B2GP-PLYP-D3(BJ)//ωB97X-D3(BJ) gives the gas-phase dissociative ionization e⁻ + MeOH → CH2OH + H⁺ + 2 e⁻ (parent molecule: methanol) (remark: this method's mean absolute error is over its lab check's limit) a minimum energy thermochemically required for the reaction at 0 K of 17.56 eV.